Computed values

1. RhAl3 [Cmcm]: DFT-PBEsol volume 15.1 Å³/atom